{"formula": "amorphous Al2O3 with 7.2 OH per nm²", "case": "inhibitor layer of octylphosphonic acid (bound by OctPO3H2 → OctPO3H2*), 1.11 nm² cell", "xc": "ωB97M-V//r2SCAN+rVV10", "remark": "r2SCAN+rVV10 missed its lab check on layers' densities and losses; one patch of a glass that a learned potential made; some protons have moved; the slab has a lower form", "reaction energy per newly adsorbed molecule as the surface density rises from 0 to 0.9 molecules/nm² [eV]": -2.70, "reaction energy per newly adsorbed molecule as the surface density rises from 0.9 to 1.8 molecules/nm² [eV]": -2.51, "reaction energy per newly adsorbed molecule as the surface density rises from 1.8 to 2.7 molecules/nm² [eV]": -2.02, "reaction energy per newly adsorbed molecule as the surface density rises from 2.7 to 3.6 molecules/nm² [eV]": -2.47, "reaction energy per newly adsorbed molecule as the surface density rises from 3.6 to 4.5 molecules/nm² [eV]": -2.04, "reaction energy per newly adsorbed molecule as the surface density rises from 4.5 to 5.4 molecules/nm² [eV]": -0.95}
{"formula": "pristine m-HfO2(001)", "case": "ordered monolayer of the sulfonic acid C12H26O3S (R-SO3H → RSO3* + H*, R = dodecyl, H* on a surface anion)", "xc": "optB88-vdW on rev-vdW-DF2 geometries", "remark": "not checked against measurements; a small difference, which magnifies errors; at one density or more, includes a rearrangement of the surface", "differential reaction energy per molecule from 2.53 to 3.79 molecules/nm² (negative = favorable) [eV]": -4.3}
{"formula": "bare Cu(111) surface", "case": "ordered monolayer of the amine C4H11N (R-NH2 → RNH2*, R = butyl)", "xc": "BEEF-vdW on rev-vdW-DF2 geometries", "remark": "not checked against measurements; a small difference, which magnifies errors; at one density or more, not every molecule is bonded to the surface", "differential reaction energy per molecule from 4.55 to 5.21 molecules/nm² (negative = favorable) [eV]": -0.8}